Calculated properties

## the gas-phase dissociative ionization e⁻ + VO(OMe) → VO⁺ + OCH3 + 2 e⁻
CCSD(T)//ωB97X-D3(BJ) results
remark: not checked against measurements; some of this molecule's thresholds have a large triples correction
0 K thermochemical limit for the reaction: 11.38 eV

## gas-phase dissociative electron attachment e⁻ + GaMe(tBu) → GaMe + tBu⁻
B2GP-PLYP-D3(BJ)//ωB97X-D3(BJ) results
remark: not checked against measurements
0 K thermochemical limit for the reaction: 1.14 eV

## MgH⁻ formation by dissociative electron capture in gaseous MgH(vinyl) with loss of a C<sub>2</sub>H<sub>3</sub> radical
CCSD(T)//ωB97X-D3(BJ) results
remark: not checked against measurements
0 K thermochemical limit for the reaction: 2.23 eV

## gas-phase dissociative electron attachment e⁻ + BMe(AsH3) → B(AsH3) + CH3⁻
B2GP-PLYP-D3(BJ)//ωB97X-D3(BJ) results
remark: not checked against measurements; a ground state's spin is unsure
0 K thermochemical limit for the reaction: 3.74 eV

## the gas-phase dissociative ionization e⁻ + AlH(NEtMe2) → AlH + NEtMe2⁺ + 2 e⁻
PBE0-D3(BJ)//ωB97X-D3(BJ) results
remark: not checked against measurements
0 K thermochemical limit for the reaction: 8.21 eV

## gas-phase dissociative electron attachment e⁻ + chd → C6H7 (SMILES [CH]1C=CC=CC1) + H⁻, parent molecule: 1,3-cyclohexadiene
CCSD(T)//ωB97X-D3(BJ) results
remark: not checked against measurements
0 K thermochemical limit for the reaction: 2.51 eV

## dissociative electron attachment to gas-phase SiF<sub>2</sub>ClBr yielding SiF<sub>2</sub>Br⁻ + Cl
ωB97M-V//ωB97X-D3(BJ) results
remark: not checked against measurements
0 K thermochemical limit for the reaction: 2.04 eV

## the gas-phase dissociative ionization e⁻ + RhCp(CO)(py) → RhCp(CO) + pyridine⁺ + 2 e⁻, py: pyridine
PBE0-D3(BJ)//ωB97X-D3(BJ) results
remark: not checked against measurements; a ground state's spin is unsure
0 K thermochemical limit for the reaction: 10.46 eV

## electron-impact cracking of CF<sub>3</sub>CH<sub>2</sub>OH gas to CF<sub>3</sub>⁺ + CH<sub>2</sub>OH + 2e⁻, parent molecule: 2,2,2-trifluoroethanol
B2GP-PLYP-D3(BJ)//ωB97X-D3(BJ) results
remark: this method's mean absolute error is over its lab check's limit
0 K thermochemical limit for the reaction: 13.03 eV

## the gas-phase dissociative electron attachment e⁻ + CH2=CMeCOOMe → CH3C(CH2)C(O)OCH2⁻ + H, parent molecule: methyl methacrylate
CCSD(T)//ωB97X-D3(BJ) results
remark: not checked against measurements
0 K thermochemical limit for the reaction: 3.57 eV

## gas-phase dissociative ionization e⁻ + Ge(NHMe)(NEtMe) → Ge(NEtMe) + NHMe⁺ (rearranged) + 2 e⁻
PBE0-D3(BJ)//ωB97X-D3(BJ) results
remark: not checked against measurements
0 K thermochemical limit for the reaction: 9.26 eV

## Cl-atom loss on electron ionization of gaseous ZnFCl (products: ZnF⁺ + Cl + 2 e⁻)
B2GP-PLYP-D3(BJ)//ωB97X-D3(BJ) results
remark: not checked against measurements
0 K thermochemical limit for the reaction: 13.73 eV

## the gas-phase dissociative ionization e⁻ + InMe2(vinyl) → InMe2⁺ + C2H3 + 2 e⁻
ωB97M-V//ωB97X-D3(BJ) results
remark: not checked against measurements
0 K thermochemical limit for the reaction: 8.91 eV

## the gas-phase dissociative electron attachment e⁻ + C5F10O → CF3C(O)C(CF3)2⁻ + F, parent molecule: perfluoro(3-methyl-2-butanone)
B2GP-PLYP-D3(BJ)//ωB97X-D3(BJ) results
remark: not checked against measurements
0 K thermochemical limit for the reaction: 0.23 eV

## dissociative electron attachment to gas-phase GeFCl yielding GeF⁻ + Cl
B2GP-PLYP-D3(BJ)//ωB97X-D3(BJ) results
remark: not checked against measurements
0 K thermochemical limit for the reaction: 3.27 eV

## the gas-phase dissociative ionization e⁻ + C3H6 → C2H3 + CH3⁺ + 2 e⁻, parent molecule: propene
B2GP-PLYP-D3(BJ)//ωB97X-D3(BJ) results
remark: this method's mean absolute error is over its lab check's limit
0 K thermochemical limit for the reaction: 14.02 eV

## the gas-phase ion-pair formation e⁻ + CoMe(CO)3 → CoMe(CO)2⁻ + CO⁺ + e⁻
B2GP-PLYP-D3(BJ)//ωB97X-D3(BJ) results
remark: not checked against measurements; the double hybrid and the other functionals disagree; a ground state's spin is unsure
0 K thermochemical limit for the reaction: 15.30 eV

## gas-phase dissociative ionization e⁻ + NEtMe → C2H5⁺ + NMe + 2 e⁻, parent molecule: ethylmethylaminyl radical
CCSD(T)//ωB97X-D3(BJ) results
remark: not checked against measurements
0 K thermochemical limit for the reaction: 11.17 eV

## reaction CH<sub>2</sub>BrI(g) + e⁻ → CHBrI⁺(g) + H⁻(g) + e⁻
r2SCAN-D4//ωB97X-D3(BJ) results
remark: not checked against measurements
0 K thermochemical limit for the reaction: 11.14 eV

## dissociative electron attachment to gas-phase AsFBr<sub>2</sub> yielding AsFBr⁻ + Br
B2GP-PLYP-D3(BJ)//ωB97X-D3(BJ) results
remark: not checked against measurements; a ground state's spin is unsure
0 K thermochemical limit for the reaction: 1.17 eV

## gas-phase dissociative electron attachment e⁻ + GeEt4 → GeEt3 + C2H5⁻
B2GP-PLYP-D3(BJ)//ωB97X-D3(BJ) results
remark: not checked against measurements
0 K thermochemical limit for the reaction: 3.59 eV

## gas-phase dissociative ionization e⁻ + MeCpH → C6H7⁺ (SMILES [CH2]C1=CC=CC1) + H + 2 e⁻, parent molecule: 1-methylcyclopentadiene
ωB97M-V//ωB97X-D3(BJ) results
0 K thermochemical limit for the reaction: 10.37 eV

## MoH(g) + e⁻ → Mo(g) + H⁻(g)
ωB97M-V//ωB97X-D3(BJ) results
remark: not checked against measurements
0 K thermochemical limit for the reaction: 1.60 eV

## loss of a neutral Mo atom on electron ionization of gaseous Mo(C<sub>6</sub>H<sub>6</sub>) to leave C<sub>6</sub>H<sub>6</sub>⁺ and 2 free electrons
B2GP-PLYP-D3(BJ)//ωB97X-D3(BJ) results
remark: not checked against measurements
0 K thermochemical limit for the reaction: 10.69 eV